Simulation summary

## indium sulfide bromide (InSBr) (space group R3m), (11-23) face
r²SCAN+rVV10 results
remark: perhaps lowered by a distortion
E_surf: 0.5 J/m²

## Ag3SbTe4 (110) (space group C2/m)
r²SCAN+rVV10 results
E_surf: 0.5 J/m²

## Ca6Cd2As2S5 (space group Cmmm), (001) surface
r2SCAN meta-GGA results
E_surf: 0.5 J/m²

## MgHf4Nb6Sn4C8 (001) (space group P2/m)
r2SCAN meta-GGA results
E_surf: 0.8 J/m²

## TiGe23N32 (111) (space group P-43m)
r2SCAN meta-GGA results
remark: may be polar
E_surf: 2.6 J/m²

## AgCO3 (111) (space group Cmcm)
r2SCAN meta-GGA results
remark: perhaps lowered by a distortion
E_surf: 0.3 J/m²

## YZrWOs3 (11-23) (space group P6_3mc)
r2SCAN meta-GGA results
E_surf: 2.6 J/m²

## Tl4ZrTe4 (10-10) (space group R-3)
r²SCAN+rVV10 results
E_surf: 0.2 J/m²

## Sc7Pd39BeAlSn8 (010) (space group Imm2)
r2SCAN meta-GGA results
E_surf: 1.4 J/m²

## MgCd2BeS4 (110) (space group Pmn2_1)
r2SCAN meta-GGA results
E_surf: 0.5 J/m²

## Dy12TiSi11O41 (110) (space group Cm)
r2SCAN meta-GGA results
E_surf: 1.5 J/m²

## Ta4Ni3Os3Rh2 (21-1) (space group Pm), spin polarisation off
r2SCAN meta-GGA results
E_surf: 2.9 J/m²